Calculated properties

Crystal, System, Method, Remark, ETS relative to the separated reactants [eV], Activation barrier relative to the adsorbed state [eV], "ΔE‡ shift of the TS level by the inhibitor (inhibited − uninhibited, best site on each) [eV]", Energy of the adsorbed products relative to the separated reactants [eV], "Reaction energy including product desorption, relative to the separated reactants [eV]"
amorphous SiO2 with 4.1 OH per nm², "reaction O-H* + HfCl4 → O-HfCl3* + HCl at a full inhibitor layer of 1,3-dimethylimidazol-2-ylidene (bound by IMe + H* → C5H9N2*; 0.7 per nm²), 1.45 nm² cell", optB88-vdW//r2SCAN+rVV10, not checked against measurements; one patch of a glass that a learned potential made; the slab has a lower form, -1.44, 0.79, -0.75, -1.86, -1.43